With HSE06, we obtain for a fluorine–niobium defect pair (F$_{\mathrm{O}}$–Nb$_{\mathrm{Hf}}$) in monoclinic HfO$_{2}$ (#14) (charge 0, spin 1, on the O site with 3 Hf at a mean 2.08 Å, about C1 symmetry, nucleus: F with 2 Hf at 2.12 to 2.23 Å and 1 Nb at 2.22 Å, part of the defect, 2.22 Å from the atom with the most spin) (remark: in a test radical the isotropic part was over 25% off the all-electron value) an isotropic ¹⁹F hyperfine coupling constant of -1.28 MHz and a ¹⁹F dipolar hyperfine coupling T (A∥ = A$_{iso}$ + 2T) of 10.7 MHz.
With HSE06, we obtain for F on C's site next to vanadium (V, which isn't a vacancy) on Si's site in 4H-SiC (P63mc) (4H polytype, charge +2, spin 1, on the hexagonal site of C and the quasi-cubic site of Si, about C1 symmetry, nucleus: F with 1 Si at 1.86 Å and 1 V at 2.06 Å, part of the defect, 2.06 Å from the atom with the most spin) (remark: in a test radical the isotropic part was over 25% off the all-electron value) an isotropic ¹⁹F hyperfine coupling constant of 5.72 MHz and a ¹⁹F dipolar hyperfine coupling T (A∥ = A$_{iso}$ + 2T) of -7.81 MHz.
With r²SCAN on HSE06 geometries, we obtain for a calcium–fluorine defect pair (Ca$_{\mathrm{Ga}}$–F$_{\mathrm{N}}$) in wurtzite GaN (#186) (charge 0, spin 1/2, about C1 symmetry, nucleus: F with 2 Ga at 1.96 to 1.98 Å and 1 Ca at 2.18 Å, part of the defect, 2.65 Å from the atom with the most spin) (remark: this charge is never the stable one; in a test radical the isotropic part was over 25% off the all-electron value) an isotropic ¹⁹F hyperfine coupling constant of 804 MHz and a ¹⁹F dipolar hyperfine coupling T (A∥ = A$_{iso}$ + 2T) of 82.5 MHz.
Calculations on a fluorine–vacancy defect pair (F$_{\mathrm{O}}$–V$_{\mathrm{O}}$) in C-type Y$_{2}$O$_{3}$ (charge 0, spin 1/2, about C1 symmetry, nucleus: F with 4 Y at 2.33 to 2.58 Å, part of the defect, 2.58 Å from the atom with the most spin) with PBEsol on HSE06 geometries (remark: in a test radical the isotropic part was over 25% off the all-electron value) yield an isotropic ¹⁹F hyperfine coupling constant of 41.3 MHz and a ¹⁹F dipolar hyperfine coupling T (A∥ = A$_{iso}$ + 2T) of 9.25 MHz.
Calculations on a fluorine–hafnium defect pair (F$_{\mathrm{O}}$–Hf$_{\mathrm{Al}}$) in corundum (Al$_{2}$O$_{3}$) (charge -1, spin 1/2, about C1 symmetry, nucleus: F with 1 Al at 1.76 Å and 1 Hf at 2.11 Å, part of the defect, 2.11 Å from the atom with the most spin) with HSE06 (remark: in a test radical the isotropic part was over 25% off the all-electron value) yield an isotropic ¹⁹F hyperfine coupling constant of 73.9 MHz and a ¹⁹F dipolar hyperfine coupling T (A∥ = A$_{iso}$ + 2T) of 64.5 MHz.
With DD-PBE0 on HSE06 geometries, we obtain for a fluorine–magnesium defect pair (F$_{\mathrm{O}}$–Mg$_{\mathrm{Ga}}$) in β-Ga$_{2}$O$_{3}$ (#12) (charge +1, spin 1/2, on the O site with 3 Ga at a mean 1.91 Å and the Ga site with 6 O at a mean 2.00 Å, about C1 symmetry, nucleus: F with 1 Ga at 1.90 Å and 1 Mg at 2.11 Å, part of the defect, 3.1 Å from the atom with the most spin) an isotropic ¹⁹F hyperfine coupling constant of -3.21 MHz, a ¹⁹F dipolar hyperfine coupling T (A∥ = A$_{iso}$ + 2T) of 1.60 MHz and a spin-up minus spin-down electron count in the atom's Voronoi cell of -0.001 electrons.
Calculations on a fluorine–nitrogen defect pair (F$_{\mathrm{O}}$–N$_{\mathrm{O}}$) in hafnon (HfSiO$_{4}$) (charge +1, spin 1/2, about Cs symmetry, nucleus: F with 1 Si at 1.66 Å and 2 Hf at 2.31 to 2.61 Å, part of the defect, 2.58 Å from the atom with the most spin) with HSE06 (remark: in a test radical the isotropic part was over 25% off the all-electron value) yield an isotropic ¹⁹F hyperfine coupling constant of -14.7 MHz and a ¹⁹F dipolar hyperfine coupling T (A∥ = A$_{iso}$ + 2T) of 2.12 MHz.
With HSE06, we obtain for a fluorine–vacancy defect pair (F$_{\mathrm{O}}$–V$_{\mathrm{O}}$) in A-type La$_{2}$O$_{3}$ (charge -3, spin 1, on the O site with 6 La at a mean 2.73 Å and the O site with 4 La at a mean 2.39 Å, about C1 symmetry, nucleus: F with 6 La at 2.64 to 2.95 Å and 1 O at 2.98 Å, part of the defect, 2.91 Å from the atom with the most spin) (remark: the ground state is unsure; in a test radical the isotropic part was over 25% off the all-electron value) an isotropic ¹⁹F hyperfine coupling constant of 39.1 MHz and a ¹⁹F dipolar hyperfine coupling T (A∥ = A$_{iso}$ + 2T) of 4.81 MHz.
Calculations on a fluorine–nitrogen defect pair (F$_{\mathrm{O}}$–N$_{\mathrm{O}}$) in hafnium zirconium oxide HfZrO$_{4}$ (#7) (polar orthorhombic phase, Hf and Zr in alternate (001) planes, charge +1, spin 1/2, on the O site with 1 Hf and 2 Zr at a mean 2.11 Å and the O site with 2 Hf and 1 Zr at a mean 2.11 Å, about C1 symmetry, nucleus: F with 2 Zr at 2.14 to 2.29 Å and 1 Hf at 2.31 Å, part of the defect, 2.85 Å from the atom with the most spin) with r²SCAN on HSE06 geometries (remark: this charge is never the stable one; in a test radical the isotropic part was over 25% off the all-electron value) yield an isotropic ¹⁹F hyperfine coupling constant of -9.10 MHz and a ¹⁹F dipolar hyperfine coupling T (A∥ = A$_{iso}$ + 2T) of 1.60 MHz.
With PBEsol on HSE06 geometries, we obtain for a zinc–fluorine defect pair (Zn$_{\mathrm{In}}$–F$_{\mathrm{i}}$) in cubic In$_{2}$O$_{3}$ (charge -1, spin 1/2, on the In site with 6 O at a mean 2.18 Å, about C1 symmetry, nucleus: F with 2 In at 2.13 to 2.15 Å and 1 O at 2.34 Å, part of the defect, 2.34 Å from the atom with the most spin) (remark: in a test radical the isotropic part was over 25% off the all-electron value) an isotropic ¹⁹F hyperfine coupling constant of 60.5 MHz and a ¹⁹F dipolar hyperfine coupling T (A∥ = A$_{iso}$ + 2T) of 137 MHz.
With PBEsol on HSE06 geometries, we obtain for an aluminum–fluorine defect pair (Al$_{\mathrm{Ti}}$–F$_{\mathrm{O}}$) in antiferrodistortive SrTiO$_{3}$ (charge +1, spin 1/2, on the O site with 4 Sr and 2 Ti at a mean 2.49 Å, about C1 symmetry, nucleus: F with 1 Al at 2.00 Å, 1 Ti at 2.20 Å and 2 Sr at 2.64 to 2.72 Å, part of the defect, 2.64 Å from the atom with the most spin) (remark: some of the distortion may be the host's own; in a test radical the isotropic part was over 25% off the all-electron value) an isotropic ¹⁹F hyperfine coupling constant of -13.4 MHz and a ¹⁹F dipolar hyperfine coupling T (A∥ = A$_{iso}$ + 2T) of 0.99 MHz.